Simulation summary

Mg3Hf2TaN6 (space group No. 12), (100) face, 19.9 Å thick by r²SCAN+SOC => work function 2.09 eV
NbWO4 (space group No. 109), (110) face, 7.3 Å thick by hybrid DFT (HSE06) (remark: doubtful: it includes the strain energy of another functional's geometry) => surface formation energy 1.20 J m⁻²
D019 WCo3 (space group P63/mmc), Al substituting for Co, 1 in 18 by r²SCAN+rVV10 (remark: doubtful: it includes the strain energy of another functional's geometry) => energy of substitution -0.19 eV
Fe13Si3 (space group No. 221), point defect V_Fe^0 (site 4 of 4), 32 atoms per supercell by DFT (PBEsol) => mean radial shift ⟨Δr⟩ of the defect's first neighbours (negative if inward) -0.082 angstrom, largest displacement of a host atom 0.097 angstrom
Au3Sb2 (space group No. 55) by HISS+SOC => calculated bandgap 0.00 eV
CaIrP, (100)-oriented film, ~8 Å thick, indexed on the ordered crystal's axes, outermost Ca replaced by La by hybrid DFT (HSE06) => calculated bandgap 0.00 eV
ordered Ba0.75Ca0.25Te0.25Se0.75 (space group No. 38) by HLE17 => harmonic average of the effective mass of holes over crystal directions 0.621 m₀
AcHO2 (space group P21/m) by DFT (PBEsol) => bulk modulus B_0 80 GPa
Fe3Pt2Pd (space group No. 123) by hybrid DFT (HSE06) => electronic DOS in a window of about ±0.2 eV centered on the Fermi energy 0.404 states/eV per atom, spin polarization near the Fermi level -49.24 %, highest spin magnetic moment among all atomic sites 3.439 μ_B
La2Rh4ZnGa3 (space group No. 115) by DFT (PBEsol) => electronic DOS in a window of about ±0.4 eV centered on the Fermi energy 0.498 states/eV per atom
Cu3Au-type Ni3Sn, point defect Ga_Ni, site fraction 1/24 by DFT-LDA => electronic DOS in a window of about ±0.4 eV centered on the Fermi energy 0.573 states/eV per atom
ScTiMn4 (space group No. 216), point defect V_Sc^0, 24-atom supercell, elemental reference states by DFT (PBEsol) => formation energy 3.95 eV